{"formula": "Pb7S2Se3Te2", "sg": "P-1", "case": "neutral Li interstitial defect (Li_i), periodic cell with 28 atoms", "xc": "HSE06", "theoretical maximum gap around the Fermi energy [eV]": 0.879, "theoretical HOMO-LUMO energy gap ΔE_HL [eV]": 0.000}